DFT results

ferroelectric o-phase (Pca21) Hf0.5Zr0.5O2 (001) layer between two grounded Pd (110) contacts, film of 8 cation layers, cation-ordered alloy, lattice-matched fcc Pd, sharp interfaces and one domain, cubic fluorite as the P = 0 reference, at the interface into which the polarization points | r2SCAN+rVV10 (remark: not checked against measurements; an electrode reconstructed) | areal density of contacts from the film's Hf to the electrode's Pd 11.4 per nm² | shortest length of contacts from the film's Hf to the electrode's Pd 2.60 Å | mean length of contacts from the film's Hf to the electrode's Pd 3.00 Å